First-principles data

Calculations on an O dangling bond (backed by one Hf) with F in place of the O near the interface of amorphous HfO2 on monolayer WSe2 (a-HfO₂ side of interface 1, d = 1.3 Å) with HISS (remark: one site in one model; shallow levels aren't counted) yield a stable charge across the gap of monolayer WSe2 of 0.00 e.